Computed values

Q: What does r2SCAN+D3(BJ) give for an arsenic substitutional on sulfur (AsS) (site 3 of 5) in HfS5Se5Ti4 in P3m1 (20% As-doped)?
A: The electronic density of states near the Fermi level (within about 0.4 eV) is 0.284 states/eV per atom.

Q: What does DFT (PBEsol) give for Au3Fe3Ni2 in P2/m (remark: doubtful: it includes the strain energy of another functional's geometry)?
A: The formation energy from the elements is 0.17 eV/atom.

Task: estimate the DFT (PBEsol) result for a neutral strontium vacancy defect (VSr) in HfNi2Sb2Sr in R3m (24-atom supercell).
Answer: average outward relaxation of the first-neighbor shell around the defect -0.034 angstrom and largest displacement of a host atom 0.070 angstrom

Q: What does DFT (PBEsol) give for S5SeSn4Te2 in Cm?
A: The D_calc is 5.185 g/cm^3, the average nearest-neighbor distance is 2.650 angstrom, the a is 12.71 angstrom, the b-axis lattice constant is 7.840 angstrom, the lattice constant c is 7.420 angstrom and the β (conventional cell) is 122.9 degrees.

Q: What does DFT (PBEsol) give for an atomically thin sheet of Pt3S8Ta (remark: doubtful: it includes the strain energy of another functional's geometry)?
A: The alloy formation energy referenced to the corresponding TaS2 and PtS2 sheets is 105.5 meV/atom.

Task: estimate the DFT (PBEsol) result for a molybdenum substitutional on palladium (MoPd) in 1T-PdTe2 (25% Mo-doped, under -1% (0001) epitaxial strain).
Answer: electronic density of states near the Fermi level (within about 0.4 eV) 0.592 states/eV per atom

Task: estimate the SevenNet-0 (machine-learned potential) result for a (100)-oriented surface of B31 NiSi (10.4 Å thick film).
Answer: surface energy γ 1.68 J/m²

Q: What does r2SCAN meta-GGA give for La2Zn in I4/mcm?
A: The formation energy from the elements is -0.19 eV/atom.

Task: estimate the DFT-LDA result for the (110) surface of Sn3Si in I-42d (11.2 Å film).
Answer: electronic density of states near the Fermi level (within about 0.2 eV) 0.374 states/eV per atom

Q: What does PET-MAD-S 1.6 (machine-learned potential) give for Hf4S5Se2Te in Cm?
A: The Hill-averaged shear modulus GH is 28.56 GPa, the Hill-averaged Young's modulus is 70.54 GPa and the highest Γ-point phonon frequency of the simulation cell is 310.6 cm^-1.

Task: estimate the PET-OMat-S (machine-learned potential) result for a cobalt substitutional on silicon (CoSi) (site 2 of 8) in GeSi2 in P1 (1 in every 16 substituted).
Answer: substitution energy E_sub 1.70 eV

Q: What does DFT (PBE) give for BaSb2 in C2/m?
A: The electronic density of states near the Fermi level (within about 0.2 eV) is 0.268 states/eV per atom and the ⟨vF⟩ is 5.062 10⁵ m/s.

Q: What does DFT (PBEsol) give for a neutral Al vacancy in InAlO3 in P63/mmc (30-atom cell)?
A: The total magnetic moment per cell is 3 μ_B and the largest on-site spin moment is 0.454 μ_B.

Q: What does DFT (PBEsol) give for a film with its surfaces parallel to the (10-10) planes of Zr (t ≈ 11 Å, outermost Zr atoms replaced with Ta)?
A: The electronic density of states near the Fermi level (within about 0.2 eV) is 1.547 states/eV per atom.

Task: estimate the DFT-LDA result for a sheet of BSb in Fmm2 (1 layer).
Answer: ionization energy 4.77 eV

Q: What does DFT (PBE) give for a (11-20)-oriented surface of Cd2S4TeZn3 in R3m (8.1 Å thick film)?
A: The E_vac − E_CBM is 3.95 eV.

Q: What does DFT (PBE) give for tetragonal HfO2?
A: The a is 3.589 angstrom, the lattice constant c is 5.229 angstrom, the D_calc is 10.38 g/cm^3, the average nearest-neighbor distance is 2.064 angstrom and the minimum interatomic distance is 2.064 angstrom.
Experiment gives HfO2 (phase not stated) a density of 10.2 g/cm³.

Q: What does HSE06 hybrid DFT give for a neutral indium vacancy defect (VIn) in AlInPSb in R3m (28-atom supercell)?
A: The largest on-site spin moment is 0.354 μ_B.

Task: estimate the DFT (PBEsol) result for MgCd3Se2Te2 in P3m1.
Answer: hole effective mass (harmonic mean over directions) 0.177 m_0

Q: What does DFT (PBE) give for ZB AsGa?
A: The a is 5.747 angstrom, the D_calc is 5.061 g/cm^3, the average nearest-neighbor distance is 2.489 angstrom and the minimum interatomic distance is 2.489 angstrom.
In the lab, AsGa (F-43m) shows a = 5.654 Å (zinc blende, 300 K) and a density of 5.3 g/cm³ (298 K).

Q: What does HSE06@PBE give for a (010)-oriented surface of S2SeTeZn4 in Cm (4.0 Å thick film)?
A: The E_vac − E_CBM is 2.99 eV.

Task: estimate the Stillinger-Weber (force field) result for Hg2S4SeZn3 in R3m.
Answer: average volume per atom 22.4 Å³/atom

Task: estimate the vdW-DF-cx result for a (10-10)-oriented surface of wurtzite AlP (16.8 Å thick film) (remark: doubtful: it includes the strain energy of another functional's geometry).
Answer: surface energy γ 1.01 J/m²

Task: estimate the DFT (PBE) result for a (0001)-oriented surface of beta-N4Si3 (7.3 Å thick film).
Answer: surface energy γ 2.68 J/m²
Measurements on N4Si3 (phase not stated) find a mean surface energy of 1.8 J/m² (powder, clean, not oxidised).

Task: estimate the DFT (PBE) result for As2Ga6PSb3 in P31m.
Answer: average volume per atom 26.3 Å³/atom

Q: What does MACE-MPA-0+D3(BJ) (machine-learned potential) give for NaSbSe2 in C2/m?
A: The average volume per atom is 25.1 Å³/atom.

Q: What does DFT-LDA give for a germanium substitutional on antimony (GeSb) in Al2AsSb in R3m (1 in every 7 substituted) (remark: doubtful: it includes the strain energy of another functional's geometry)?
A: The substitution energy E_sub is 0.71 eV.

Q: What does r2SCAN meta-GGA give for the (11-20) surface of GaAl2As3 in P3m1 (4.0 Å film)?
A: The E_vac − E_CBM is 3.61 eV.

Task: estimate the DFT (PBEsol) result for a (11-20)-oriented surface of Cd5S3Se2 in R3m (4.2 Å thick film).
Answer: surface energy γ 0.32 J/m²

Q: What does DFT-LDA give for CdZrS3 in R-3c?
A: The formation energy from the elements is -1.19 eV/atom.

Task: estimate the r2SCAN+rVV10 result for a silicon substitutional on boron (SiB) in a sheet of BN (1 in every 16 substituted).
Answer: ionization energy 4.82 eV

Task: estimate the MACE-MPA-0 (machine-learned potential) result for a (100)-oriented surface of AlGaO3 in Pmn2_1 (7.7 Å thick film) (remark: doubtful: the cells may differ in a second way, such as a distortion that only some of them made, so their differences needn't come from the stated change).
Answer: surface energy γ 1.06 J/m²